Crystal & Case & Functional & Remark & Result \\
\hline
the reaction RhCl(PF3)2* → RhCl(PF3)* + PF3* on Rh(111) precovered with 5.1 H per nm² & 1.57 nm² cell & RPBE//rev-vdW-DF2 & it may split as it lands & activation energy from the adsorbed reactant 0.26 eV \\
HCN(ads) → CH(ads) + N(ads) on Al$_{3}$Sc(111) with mixed Al/Sc termination & - & RPBE//rev-vdW-DF2 & - & activation energy from the adsorbed reactant 0.72 eV; transition-state energy referenced to the vapour-phase reactant -0.18 eV \\
reaction CCHC* → CHC* + C* on Ru(0001) precovered with 3.9 CO per nm² & A = 1.02 nm² & rev-vdW-DF2 & this method missed its lab check on clean surfaces' barriers & activation energy from the adsorbed reactant 1.04 eV; E$_{TS}$ − E(separately adsorbed products) 1.20 eV; transition-state destabilization relative to the clean surface, both energies referenced to the gas (positive = less stable) 0.16 eV \\
decomposition of adsorbed CCO to adsorbed CO and adsorbed atomic carbon on the Ir(111) surface & - & rev-vdW-DF2 & this method missed its lab check & activation energy from the adsorbed reactant 0.49 eV \\
decomposition PH$_{3}$* → PH$_{2}$* + H* over Si-terminated PtSi(011), indexed with b < a < c & - & optB88-vdW//rev-vdW-DF2 & the same calculation in rev-vdW-DF2 missed its lab check & activation energy from the adsorbed reactant 0.41 eV; transition-state energy referenced to the vapour-phase reactant -0.34 eV \\
reaction Al(CH3CH(CH2)CH3)2* → Al(CH3CH(CH2)CH3)* + CH3CH(CH2)CH3* on Al-terminated RuAl(100) & - & r2SCAN+rVV10//rev-vdW-DF2 & the same calculation in rev-vdW-DF2 missed its lab check & activation energy from the adsorbed reactant 0.89 eV \\
the reaction CHNC* → CH* + CN* on Ni-terminated δ-Ni2Si(100) (axes b < a < c) & - & rev-vdW-DF2 & this method missed its lab check & activation energy from the adsorbed reactant 0.73 eV \\
dissociation of adsorbed MoCl$_{4}$ into adsorbed MoCl$_{3}$ and Cl on Mo(111) & - & r2SCAN+rVV10//rev-vdW-DF2 & the same calculation in rev-vdW-DF2 missed its lab check; it probably has a faster way to split; the saddle is mainly another motion than the bond's breaking; further bonds break past the saddle & activation energy from the adsorbed reactant 0.06 eV; transition-state energy referenced to the vapour-phase reactant -5.77 eV \\
dissociation of adsorbed AlH$_{3}$F into adsorbed AlH$_{3}$ and F on W(110) & - & optB88-vdW//rev-vdW-DF2 & the same calculation in rev-vdW-DF2 missed its lab check & activation energy from the adsorbed reactant 1.07 eV \\
the reaction HCl* → Cl* + H* on Al/Ni-terminated NiAl(110) precovered with 8.5 Cl per nm² & 0.94 nm² cell & rev-vdW-DF2 & this method missed its lab check on clean surfaces' barriers; the barrier may be too high, as the path starts above the reactants' lowest state & activation energy from the adsorbed reactant 1.05 eV; E$_{TS}$ − E(separately adsorbed products) 0.84 eV; transition-state energy referenced to the vapour-phase reactant 0.91 eV; transition-state destabilization relative to the clean surface, both energies referenced to the gas (positive = less stable) 0.99 eV \\
SiHBr(ads) → SiH(ads) + Br(ads) on hexagonal MoSi$_{2}$(10$\bar{1}$1) (Si termination) & - & RPBE//rev-vdW-DF2 & - & activation energy from the adsorbed reactant 0.40 eV \\
reaction cyclo[CH(Si)CHCHCHCH]* → (Cp)* + Si* on Si-terminated MnP-type RhSi(011) (axes b < a < c) & - & optB88-vdW//rev-vdW-DF2 & the same calculation in rev-vdW-DF2 missed its lab check & activation energy from the adsorbed reactant 0.40 eV \\
the reaction SiCl3OCH(CH3)2* → SiCl2OCH(CH3)2* + Cl* on Si/Ti-terminated C54-TiSi2(131) (axes a < b < c) & - & RPBE//rev-vdW-DF2 & the reactant is unbound in this method, so this means little & activation energy from the adsorbed reactant 0.21 eV \\
CH$_{3}$CHCH$_{2}$N(CH$_{3}$)CH$_{3}$(ads) → CH$_{3}$CCH$_{2}$N(CH$_{3}$)CH$_{3}$(ads) + H(ads) on NiSi(111) with mixed Ni/Si termination & - & RPBE//rev-vdW-DF2 & - & activation energy from the adsorbed reactant 1.44 eV \\
elementary step cyclo[CH(SiI$_{3}$)CHCHCHCH]_ads → Cp_ads + SiI$_{3}$_ads at the silicon-terminated NiSi$_{2}$(111) surface & - & r2SCAN+rVV10//rev-vdW-DF2 & the same calculation in rev-vdW-DF2 missed its lab check; a lower path, on which other bonds change too, may exist & activation energy from the adsorbed reactant 1.73 eV; transition-state energy referenced to the vapour-phase reactant -0.10 eV \\
cyclo[CH$_{2}$CH$_{2}$CH$_{2}$CH$_{2}$CH$_{2}$]_ads → cyclo[CH$_{2}$CH$_{2}$CH$_{2}$CH$_{2}$CH]_ads + H_ads at the N/Ti-terminated TiN(100) surface & - & RPBE//rev-vdW-DF2 & the reactant is unbound in this method, so this means little & activation energy from the adsorbed reactant 1.68 eV \\